DFT results

a-SiO2 surface with an areal OH density of 4.1 × 10¹⁴ cm⁻², reaction O-H* + O-As(NMe2)2* → (O)2As(NMe2)* + HNMe2 (later ligand exchange; following O-H* + As(NMe2)3 → O-As(NMe2)2* + HNMe2; the grafted As is bonded to one O of the surface), 1.45 nm² cell / RPBE//r2SCAN+rVV10 (remark: r2SCAN+rVV10 missed its lab check on barriers; a lower path may exist; one patch of a glass that a learned potential made; the saddle covers only part of the step) / E_a: 0.71 eV / E_a,rev (from adsorbed products): 0.60 eV